First-principles data

## H/Ru(0001) (1 ML, fcc hollow), surface Ru atom (bonded to 2 H and 9 Ru; level with the adsorbate-free surface's top heavy atom) beside reacted Hf(OEt)4 (turned into C8H21HfO4 (with H from the slab, on Ru)), θ = 0.63 nm⁻²
r2SCAN+rVV10 results
remark: other products may be lower
min. Ru-H bond distance: 1.91 Å
Ru-H bond length (max): 1.93 Å
shortest Ru-Ru bond distance: 2.61 Å
largest bonded Ru–Ru distance: 2.73 Å